Computed values

crystal & case & theory & remark & log10 of the net rate per site in s⁻¹, ignoring competing reactions (150 °C) & log10 of the net rate per site in s⁻¹, ignoring competing reactions (250 °C) & log10 of the net rate per site in s⁻¹, ignoring competing reactions (350 °C) \\
\hline
OH-terminated amorphous SiO$_{2}$ (4.1 OH nm⁻²) & reaction O-H* + Ru(PhEt)(Et-chd) → O-Ru(PhEt)(Et-chd·H)* (Ru(PhEt)(Et-chd) = (1-ethyl-1,4-cyclohexadiene)(ethylbenzene)ruthenium) at a full inhibitor layer of butylphosphonic acid (bound by BuPO3H2 + OH* → PC4H10O3* + H2O; 3.4 per nm²), less one molecule per cell,, 1.45 nm² surface unit cell, gas-phase pressure of 10 Pa & transition-state theory on optB88-vdW//r2SCAN+rVV10 & not checked against measurements; a spectator ligand has slipped on or left its metal; an unconfirmed saddle; one patch of a glass that a learned potential made; the product can fall back, so it assumes a further step that takes 1 s; the slab has a lower form; with estimated vibrations & -21.8 & -20.0 & -19.5 \\